Calculated properties

crystal  system  functional  remark  result
zinc-blende aluminum antimonide  Zn$_{Al}$, under the most favourable growth conditions for the dopant, Δμ_Zn = 0 eV and Δμ_Al = -0.37 eV relative to the elemental phases  r2SCAN+rVV10 with HSE06 band edges + a hydrogenic model with r2SCAN's band mass  not checked against measurements  ΔE$_{f}$(q = 0) with the Fermi energy at the VBM 0.76 eV
bare tungsten(110)  (cyclopentadienyl)tris(dimethylamido)hafnium adsorbed, 1.13 nm² supercell  transition-state theory on optB88-vdW//r2SCAN+rVV10  not checked against measurements; crowded by its periodic images; the adsorbed molecule has a nearly broken bond  Arrhenius E$_{des}$ for intact molecular desorption at 250 °C 3.26 eV; log10 of the first-order rate constant for molecular desorption in s⁻¹ at 150 °C -17.2; log10 of the first-order rate constant for molecular desorption in s⁻¹ at 250 °C -9.7; log10 of the first-order rate constant for molecular desorption in s⁻¹ at 350 °C -4.7; log10 of the first-order rate constant for molecular desorption in s⁻¹ at 450 °C -1.1